Computed values

PBEsol predicts that a (010) slab of V6Mo2Mn [No. 12] (8.5 Å thick film) has a surface energy per unit area of 2.92 J m⁻².